{"formula": "aqueous conversion of [VF4(OH)(H2O)]⁻ (octahedral, doublet) to [VF4(OH)]⁻ (trigonal bipyramidal, doublet)", "case": "water gained or lost referenced to the liquid", "xc": "r²SCAN-D4/SMD//B3LYP-D4 with no outer waters", "remark": "not checked against measurements", "standard Gibbs free energy change at 25 °C [kJ/mol]": 3.5}